Simulation summary

1. amorphous In-Ga-Zn oxide (In:Ga:Zn = 2:1:1), In atom (neighbours O at 2.14, 2.16, 2.19 and 2.20 Å; H at 1.95 Å; nearest metal Zn at 2.86 Å; 1.84 Å from the defect) with the most spin in its sphere at an O vacancy holding one H (charge 0; as H on metal; the missing O was bonded to 3 In and 1 Zn; nearest metals In at 1.8 Å, Zn at 2.1 Å, In at 2.2 Å, In at 2.4 Å and Ga at 3.3 Å): LAK on r²SCAN geometries (remark: a learned potential made the glass; it may ionize in a larger cell; this form is never the stable one in HSE06) integrated s spin density within the atom's PAW sphere 0.057 electrons, atomic p spin population (PAW sphere) 0.067 electrons, d component of the site-projected spin magnetisation (PAW sphere) 0.014 electrons
2. C-type yttrium oxide, substitutional C impurity at the Y site (C_Y), Wyckoff position 24d, coordinated by 6 O at an average distance of 2.28 Å: DD-RSH-CAM (remark: the host's gap may be too wide; this method missed its lab check) charge-state transition level (+1/−1) referenced to the VBM 4.87 eV, charge-state transition level (+1/−1) under the CBM 2.21 eV
3. reaction MoF* + H* → Mo* + HF* on Mo/Si-terminated tetragonal MoSi2(110): harmonic transition-state theory on r²SCAN+rVV10//rev-vdW-DF2 (remark: the same calculation in rev-vdW-DF2 missed its lab check on barriers; the saddle is only one stage's, and another may be higher; DFT didn't follow the whole path) base-10 logarithm of the per-site forward rate constant in s⁻¹ at 200 °C and unit coverages -8.1, base-10 logarithm of the per-site forward rate constant in s⁻¹ at 300 °C and unit coverages -4.4, base-10 logarithm of the per-site forward rate constant in s⁻¹ at 400 °C and unit coverages -1.8, lg(k_rev/s⁻¹) at 300 °C, site-normalised, unit coverages 11.7
4. Ru(acac) adsorbed on Ru(0001), acac: acetylacetonate: RPBE//rev-vdW-DF2 (remark: the same calculation in rev-vdW-DF2 missed its lab check) formation energy relative to Ru(s), CH4(g), H2O(g) and H2(g) 6.80 eV